| formula | space group | theory | result |
|---|---|---|---|
| orthorhombic Al1 B4 Fe4(010) slab | Immm, No. 71 | r2SCAN | specific surface energy 2.28 J/m^2 |
| monoclinic Ca12 Ge1 Hf5 O24 | P2/m, No. 10 | r2SCAN | V/N 12.9 Å³/atom |